DFT results

| crystal | space group | case | method | remark | result |
|---|---|---|---|---|---|
| cubic Al1 Rh1 | Pm-3m | vanadium diffusion via vacancies, on the Rh sublattice, in a pair with one Rh vacancy | RPBE on r2SCAN geometries | not checked against measurements; an upper bound; activation energies built on it missed their lab check | migration barrier (in all three dimensions) 3.22 eV; top of the highest hop in which the guest moves (above the lowest guest-vacancy pair) 3.01 eV |
| cubic C1 Ti1 | Fm-3m | iron diffusion via vacancies, on the Ti sublattice, in a pair with one Ti vacancy | optB86b-vdW on r2SCAN geometries | not checked against measurements; an upper bound; a lower path may be missing; activation energies built on it missed their lab check | migration barrier (in all three dimensions) 6.13 eV; top of the highest hop in which the guest moves (above the lowest guest-vacancy pair) 5.74 eV |
| diffusion of the pair of substitutional Cu and a vacancy on N sites along the Σ13 (510)[001] symmetric tilt grain boundary in rock-salt TiN | - | - | RPBE | not checked against measurements | migration barrier (along [001]) 2.55 eV |
| hexagonal Al1 C1 Ti2 | P6_3/mmc | beryllium diffusion via vacancies, on the Al sublattice, in a pair with one Al vacancy | RPBE on r2SCAN geometries | not checked against measurements; activation energies built on it missed their lab check | migration barrier (within the (001) plane) 0.83 eV; top of the highest hop in which the guest moves (above the lowest guest-vacancy pair) 0.57 eV |
| orthorhombic Ni1 Si1 | Pnma | cadmium diffusion via vacancies, Si sublattice, paired with V_Si, lattice parameters b < a < c | optB86b-vdW on r2SCAN geometries | not checked against measurements; an upper bound; activation energies built on it missed their lab check | migration barrier (along [010]) 1.48 eV; upper bound on the migration barrier (in all three dimensions) 1.74 eV; top of the highest hop in which the guest moves (above the lowest guest-vacancy pair) 0.34 eV |
| hexagonal Ti | P6_3/mmc | diffusion of interstitial palladium | RPBE on r2SCAN geometries | not checked against measurements; a lower path may be missing; activation energies built on it missed their lab check | migration barrier (within the (001) plane) 0.33 eV; upper bound on the migration barrier (in all three dimensions) 0.35 eV |
| theta-TaN | P-6m2 | Mo migration by the vacancy mechanism, path: the lowest for long-range travel within one plane, on Ta's site, paired with a vacancy of Ta | PBEsol | not checked against measurements | migration barrier 3.76 eV |
| diffusion of the pair of substitutional Si and a vacancy on Al sites along the Σ3 (112)[1-10] symmetric tilt grain boundary in L12 Al3Sc | - | - | PBEsol | not checked against measurements | migration barrier (along [1-10]) 1.35 eV; migration barrier (along [11-1]) 1.58 eV; migration barrier in the easiest direction minus the bulk's 0.29 eV; migration barrier in the easiest direction minus the bulk's, plus the segregation energy -0.56 eV |